Simulation summary

hexagonal intermetallic Hf6ZnSn2 (space group P-62m), (10-10) facet, 19.8 Å film | PBEsol | specific surface energy: 1.97 J m⁻²
orthorhombic intermetallic Pd5Sn (space group Cmme), (110) facet, 6.8 Å film | PET-OMat-S (machine-learned potential) | specific surface energy: 1.15 J m⁻²
cubic strontium palladium phosphide (SrPdP) (space group P213), (001) facet, 9.5 Å film | BLYP (remark: doubtful: it includes the strain energy of another functional's geometry) | specific surface energy: 0.72 J m⁻²
monoclinic CuBSSe (space group Cc), (010) facet, 14.4 Å film | BEEF-vdW (remark: doubtful: it includes the strain energy of another functional's geometry) | specific surface energy: 0.27 J m⁻²
Au6Ag5Sn (space group C2/m), (010) surface, 4.4 Å film | HSE06 (remark: doubtful: it includes the strain energy of another functional's geometry) | specific surface energy: 0.93 J m⁻²
hexagonal intermetallic SrPtZn (space group P-6m2), (11-20) facet, 10.8 Å film | LDA (remark: doubtful: it includes the strain energy of another functional's geometry) | specific surface energy: 1.04 J m⁻²
tetragonal lanthanum yttrium selenide (La4YSe5) (space group I4/mmm), (110) facet, 8.9 Å film | PET-OMAD-S (machine-learned potential) | specific surface energy: 0.44 J m⁻²
tetragonal Li2O (lithia) (space group P42/mnm), (001) facet, 9.2 Å film | r2SCAN+D4 (remark: doubtful: it includes the strain energy of another functional's geometry) | specific surface energy: 1.38 J m⁻²
orthorhombic hafnium zirconium tantalum silicide (Hf2ZrTaSi2) (space group Fmm2), (110) facet, 8.9 Å film | PBEsol | specific surface energy: 2.49 J m⁻²
hexagonal yttrium copper phosphide (YCuP) (space group P-6m2), (11-20) facet, 9.7 Å film | r2SCAN+SOC | specific surface energy: 1.58 J m⁻²
orthorhombic iron cobalt boride (FeCo2B) (space group Pnma), (010) facet, 9.8 Å film | r2SCAN | specific surface energy: 2.93 J m⁻²
InGa3AsSb3 (space group Cm), (010) surface, 11.0 Å film | HSE06 (remark: doubtful: it includes the strain energy of another functional's geometry) | specific surface energy: 0.30 J m⁻²
monoclinic intermetallic PdNiSn4 (space group P21/c), (010) facet, 13.9 Å film | HSE06 (remark: doubtful: it includes the strain energy of another functional's geometry) | specific surface energy: 0.71 J m⁻²
monoclinic magnesium gallium germanide (Mg2GaGe) (space group P21/m), (010) facet, 6.0 Å film | PET-MAD-S 1.6 (machine-learned potential) | specific surface energy: 0.81 J m⁻²
orthorhombic intermetallic V5Ni (space group Cmmm), (010) facet, 6.0 Å film | MACE-MPA-0 (machine-learned potential) | specific surface energy: 2.76 J m⁻²
CdZn4S5 (space group Imm2), (010) surface, 9.6 Å film | PET-OMAD-S (machine-learned potential) | specific surface energy: 0.49 J m⁻²